We ran PBEsol on monoclinic Cs2SnHg2Te4 in C2/m, No. 12 and found that its cell volume per atom is 36.7 Å^3/atom.